the reaction Al(Me-amd)Cl2* → Al(Me-amd)Cl* + Cl* on Al/Ni-terminated NiAl(110), Me-amd: N,N'-dimethylacetamidinate | rev-vdW-DF2 (remark: this method puts whole depositions too far uphill) | ΔE_rxn (species adsorbed separately) 0.25 eV
Al(C₂H₅)Cl(a) → AlCl(a) + C₂H₅(a), θ-CuAl₂(001), Al termination | optB88-vdW//rev-vdW-DF2 (remark: this method puts whole depositions too far uphill) | ΔE_rxn (species adsorbed separately) 0.35 eV
bare Ru(0001), reaction Hf(NMe2)4 → C8H23HfN4* + H* (by C-H scission; Hf(NMe2)4 = tetrakis(dimethylamido)hafnium) at a full inhibitor layer of 1,2,4-triazole (bound by triazole → C2H3N3*; 3.8 per nm²), less one molecule per cell,, 1.57 nm² cell | rev-vdW-DF2//r2SCAN+rVV10 (remark: not checked against measurements) | reaction energy with the products still adsorbed, referenced to the separated reactants -1.18 eV
NH₃ + Cl → NH₂ + HCl reaction with all species adsorbed on Cu(111) | RPBE//rev-vdW-DF2 (remark: not checked against measurements) | ΔE_rxn (species adsorbed separately) 1.47 eV